Formula & Case & Theory & Remark & Mean energy of the lowest majority-spin Ta d level in the conduction band above the valence band edge [eV] & low-energy edge of the first majority-spin tantalum d level in the conduction band, referenced to the valence band top [eV] & top of the lowest majority-spin Ta d level in the conduction band above the valence band edge [eV] & Occupation of the lowest majority-spin Ta d state in the CB [%] & Share on Ta of the lowest majority-spin Ta d level in the conduction band [%] \\
\hline
heavily tantalum-doped β-Ga₂O₃ (C2/m) with dopants occupying 4.17% of the gallium sites (1.6×10²¹ atoms/cm³) & ordered neutral dopants, site CN = 6 (O neighbors), undoped-host lattice (r2SCAN), site sym. m, w/o SOC & r²SCAN & not checked against measurements & 3.47 & 3.23 & 3.55 & 100 & 74 \\
rutile GeO₂ (P42/mnm) with Ta at 4.17% of the Ge positions and a dopant density of 1.5 × 10²¹ /cm³ & neutral dopants in a periodic supercell, undoped r2SCAN lattice parameters, without SOC & r²SCAN & not checked against measurements; dopant states pin the Fermi level, so the carrier count is an estimate & 3.00 & 2.95 & 3.01 & 87 & 74 \\